DFT (r2SCAN) run on low-density non-crystalline InGaZnO₄ (mass density 4.75 g/cm³), Ga atom (bonded to 4 O at 1.79 to 1.95 Å), defect-free, quenched sample 4 (remark: such values missed their lab check; a learned potential made the glass) finished: quadrupole coupling C_Q of ⁷¹Ga = -20.6 MHz, field-gradient asymmetry η = 0.73